zinc-blende MnSe in F-43m / DFT-r2SCAN / formation enthalpy -0.94 eV atom⁻¹; vs lab value: MnSe (Fm-3m): formation enthalpy -178 kJ/mol
ScNb3O6 in #182 / DFT-r2SCAN / low-frequency dielectric constant 15.0
Sc2GaS4 in #12 / DFT-r2SCAN / formation enthalpy -1.76 eV atom⁻¹
Be2GeO4(100) slab in #14 / DFT-r2SCAN / ionization potential (IP) 8.05 eV
PbAl2O5 in #63 / DFT-HSE06 / calculated smallest direct gap 3.45 eV / mass density 6.14 g/cm³ / energy above the convex hull of competing phases 111 meV atom⁻¹
BiCuO2 in #166 / r2SCAN+U / formation enthalpy -0.96 eV atom⁻¹
LiCaMgAlS4 in Pc / DFT-PBEsol / maximum thickness-shear mode (TSM) coupling k² 48.8 % / maximum e31,f 3.00 C m⁻² / maximum piezoelectric energy-harvesting FOM (e31,f)²/(ε_0ε_r) 34.8 GPa
Gd2W3O12 in #230 / DFT-HSE06 (remark: the magnetic order is undecided) / magnetic moment 0.00 μB/atom
Sc3In2Te6 in #12 / r2SCAN+rVV10 / mass density 5.54 g/cm³ / energy above the convex hull of competing phases 42 meV atom⁻¹ / crystal binding energy relative to isolated atoms 4.06 eV atom⁻¹ / density of states at the Fermi level 0.29 per eV per atom
Th2CdP2O2 in #115 / DFT-r2SCAN / K_0 106 GPa
LiNiGaAl in F-43m / DFT-r2SCAN / mass density 5.45 g/cm³ / energy above the convex hull of competing phases 91 meV atom⁻¹ / crystal binding energy relative to isolated atoms 3.60 eV atom⁻¹ / density of states at the Fermi level 0.24 per eV per atom
HgIn4P4S in #160 / r2SCAN+rVV10 / G-modulus 30 GPa / modulus of elasticity 78 GPa
Zr3Be2Ge2 in #71, spin-orbit: if heavy / DFT-r2SCAN / ρ(300 K) for 8 nm × 8 nm wire (r2SCAN, SOC-corrected where applicable) 24.4 μΩ·cm
CaThV2O8 in #82 / r2SCAN+U / cell volume per atom 12.6 Å^3/atom
Cu2SnSe2Br2 in #166 / DFT-r2SCAN / cell volume per atom 25.0 Å^3/atom
ScGa2RhO6 in #8 / G0W0@r2SCAN (with r2SCAN's spin-orbit coupling added) / calculated direct bandgap E_g,dir (G0W0 with SOC) 3.40 eV / calculated E_g,dir − E_g (G0W0+SOC) 0.11 eV